Within r2SCAN+rVV10, a wurtzite ZnO (0001) slab model (space group P63mc, 3 cation layers, no substrate) (2×2 cell, with 1 × (O²⁻ added on the positive face and O²⁻ taken off on the negative face) per 36 Å² cell) (remark: not checked against measurements) is found to have an average metal–oxygen bond distance for O bonded to 3 cations at the positively poled surface of 1.98 Å, an average Bader charge of 3-fold coordinated O on the positive polar surface of -1.18 e, an average metal–oxygen bond distance for O bonded to 4 cations at the positively poled surface of 1.99 Å and an average Bader charge of 4-fold coordinated O on the positive polar surface of -1.25 e. an isolated slab with 2 metal-atom layers built from bulk P21/c HfO2 in the (-111) orientation (4 O removed per 44 Å² of each surface, with 2 F added in place of each) was studied in r2SCAN+rVV10 (remark: not checked against measurements; it may have no barrier to the lower form; only metastable), where its average metal–oxygen bond distance for surface O bonded to 3 cations equals 2.05 Å, its mean QTAIM charge of surface O with 3 nearest-neighbour cations equals -1.27 e, its average metal–oxygen bond distance for surface O bonded to 4 cations equals 2.20 Å and its mean QTAIM charge of surface O with 4 nearest-neighbour cations equals -1.34 e. Within r2SCAN+rVV10, a polar o-phase (Pca21) Hf0.5Zr0.5O2 (111) film with 5 layers of metal ions and vacuum on both sides (c-axis polarization, alternating hafnium and zirconium planes, uptake of 2 OH⁻ per 45 Å² on the positive face and as many H⁺ on the negative face) (remark: not checked against measurements; it may have no barrier to the lower form; only metastable) is found to have a mean M–(μ_3-O) bond distance on the face with negative bound charge of 2.16 Å, a mean atoms-in-molecules (AIM) charge per O atom bonded to 3 cations at the negative (P−) polar face of -1.34 e, a mean M–(μ_4-O) bond distance on the face with negative bound charge of 2.19 Å, a mean atoms-in-molecules (AIM) charge per O atom bonded to 4 cations at the negative (P−) polar face of -1.34 e, a d_avg(OH–cation) for 2-fold coordination at the negative polar surface of 2.21 Å and an average net Bader charge of 2-fold cation-coordinated OH at the negative polar surface of -0.71 e. Within r2SCAN+rVV10, an isolated slab of 12 cation layers cleaved from bulk α-Al2O3 (corundum, R-3c) along the (10-10) plane (indexing cell 4.8 Å × 4.8 Å × 13.0 Å, H2O uptake of 6 per 62 Å² per side) (remark: not checked against measurements) is found to have an average metal–oxygen bond distance for surface O bonded to 3 cations of 1.85 Å, a mean QTAIM charge of surface O with 3 nearest-neighbour cations of -1.64 e, a mean d(M–OH) for surface OH bonded to 1 cation of 1.87 Å, an average net charge from Bader analysis of surface OH coordinated to 1 metal center of -0.77 e, a mean surface M–(μ_2-OH) distance of 1.89 Å and a mean Bader charge of surface μ_2-OH of -0.85 e. a free-standing (100) film of 6 cation layers cut from non-polar orthorhombic (Pbcn) ZrO2 (indexed on a 5.0 × 5.6 × 5.2 Å cell, with 2 H2O taken up on each face per 29 Å² cell) was studied in r2SCAN+rVV10 (remark: not checked against measurements; the Pbcn crystal isn't quite a minimum), where its average metal–oxygen bond distance for surface O bonded to 3 cations equals 2.15 Å, its mean QTAIM charge of surface O with 3 nearest-neighbour cations equals -1.32 e, its mean surface M–(μ_2-OH) distance equals 2.26 Å and its mean Bader charge of surface μ_2-OH equals -0.70 e. Within r2SCAN+rVV10, a freestanding 10-cation-layer (010) slab cleaved from bulk C2/m β-Ga2O3 (3 O replaced with 3 NH per face per 69 Å² surface unit cell, indices based on a 12.2 × 3.0 × 5.8 Å unit cell) (remark: not checked against measurements) is found to have an average metal–oxygen bond distance for surface O bonded to 3 cations of 1.94 Å and a mean QTAIM charge of surface O with 3 nearest-neighbour cations of -1.27 e.